Calculated properties

ordered Nb1.5Ta1.5Al [R32, No. 155], lattice fixed to that of Nb3Mo3Al2
functional: r²SCAN
density of states within about 0.2 eV of the Fermi level: 1.206 states/eV per atom

Ru2Ni [P-62m]
functional: PET-OMat-S (machine-learned potential)
shear modulus (Hill average): 117.1 GPa
Young's modulus (Hill average): 305.1 GPa
elastic constant C11: 419.2 GPa
elastic constant C12: 171.8 GPa
elastic constant C13: 173.4 GPa
elastic constant C33: 449.8 GPa